Crystal & Space group & Theory & Remark & Result \\
\hline
MgCd3HgS5 & R3m & PBEsol & - & stiffness matrix element C13 42.84 GPa; stiffness matrix element C33 93.76 GPa; stiffness matrix element C44 15.04 GPa; ν_VRH 0.369; polycrystalline longitudinal sound velocity 4.115 km/s; polycrystalline transverse sound velocity 1.874 km/s \\
BaIrSnO6 & P312 & PBEsol & not the ground state & stiffness matrix element C13 53.89 GPa; stiffness matrix element C33 93.12 GPa; stiffness matrix element C44 32.56 GPa; maximum site-projected spin moment 1.112 μB; ν_VRH 0.330; polycrystalline longitudinal sound velocity 4.553 km/s \\